Crystal & Symmetry & Theory & Volume [Å³/atom] \\
\hline
cubic LiTiRhSn & F$\bar{4}$3m & HSE06 hybrid DFT & 15.1 \\